With r2SCAN meta-GGA, we obtain for Al5 Co2 Ir2 Rh1 (C2/m, monoclinic) (remark: doubtful: it includes the strain energy of another functional's geometry) a ΔE<sub>f</sub> of -0.88 eV per atom.